formula & symmetry & system & theory & remark & result \\
\hline
IGZO & P2/m, No. 10 & aluminum–vacancy complex (Al$_{\mathrm{Zn}}$–V$_{\mathrm{In}}$), ordered-cation cell, In site, coordination number 6 (O), d$_{avg}$ = 2.19 Å, M = 1 μB (q = -1), M = 0 μB (q = -2) & HSE06 & from an extrapolated curve; such values missed their lab check & Franck–Condon relaxation energy in charge state -1 after a vertical transition from charge state -2 1.04 eV; Huang-Rhys parameter for charge state -1, from the relaxed geometry of charge state -2 32 \\
ionization equilibrium [Au(C$_6$H$_5$N$_3$)(H$_2$O)]⁺ ⇌ H⁺ + [Au(C$_6$H$_4$N$_3$)(H$_2$O)] in aqueous media & - & ligand, in any protonation state: benzotriazole & PBE0-D3(BJ)/SMD//B3LYP-D4 with no outer waters and a literature proton hydration energy & the same calculation in ωB97M-V/SMD missed its lab check; the method's mean absolute error on like measurements is 4.1 log units & acid ionization constant (pK_a) at 25 °C 4.7 \\
gas-phase ion-pair formation e⁻ + NbF5(OMe2) → NbF4(OMe2)⁺ + F⁻ + e⁻ & - & - & B2GP-PLYP-D3(BJ)//ωB97X-D3(BJ) & not checked against measurements & 0 K thermochemical threshold energy 9.01 eV \\
amorphous InGaO_x (In/Ga = 1/1) & - & In atom (bonded to 5 O at 2.07 to 2.28 Å), quenched, defect-free, sample ID 7 & r2SCAN with semicore states & such values missed their lab check, which had only other elements; a learned potential made the glass & ¹¹⁵In C_Q 178 MHz \\
Si(110), with one H on each top Si atom, then modified (H replaced by F: 0.8 per nm²) & - & recoil ejection of SiF from the surface, kick along the outward normal to the group SiF as a whole, which has 3 Si-Si bonds to the surface and whose Si lies 1.31 Å below the highest atom, 1.25 nm² cell at 0 K, one trajectory after a recoil of 10.1 eV & r2SCAN molecular dynamics & - & PE gain (t = 8.34 fs) 0.94 eV; PE gain (t = 17.1 fs) 2.55 eV; PE gain (t = 27.6 fs) 4.39 eV; PE gain (t = 39.6 fs) 5.72 eV; PE gain (t = 53.1 fs) 6.40 eV; PE gain (t = 71.1 fs) 7.10 eV \\
Ta(NtBu)(NEt2)3 adsorbed on bare β-Si3N4(0001) & - & adsorbed without dissociation, 0.67/nm² & ωB97M-V//r2SCAN+rVV10 & not checked against measurements; the surface is metastable, as it has a lower form & E$_{ads}$ (negative for stable adsorption) -4.66 eV \\
rutile SnO2 & P42/mnm & Co on Sn's site, charge -1, spin 2, about D2h symmetry, nucleus: O with 2 Sn at 2.03 to 2.04 Å and 1 Co at 2.04 Å, 2.04 Å from the atom with the most spin, mean of 4 alike & PBEsol on HSE06 geometries & - & a$_{iso}$(¹⁷O) -15.3 MHz; ¹⁷O dipolar hyperfine coupling T (A∥ = a$_{iso}$ + 2T) -2.57 MHz; quadrupolar coupling constant χ of oxygen-17 5.09 MHz; Voronoi spin population of the atom 0.147 electrons \\
H loss from adsorbed CH$_3$CH$_2$I to give CH$_3$CHI* and H* on Rh(111) after preadsorption of 1.9 C5H5 per nm² & - & slab cell with a surface area of 1.57 nm² & rev-vdW-DF2 & this method missed its lab check on clean surfaces' barriers; only an estimate, as no saddle converged; a reactant or product has no intact minimum; the clean surface's cell may differ in width; the clean surface's value is doubtful; further bonds break past the saddle & TS energy shift, covered minus clean surface, gas-referenced 0.23 eV \\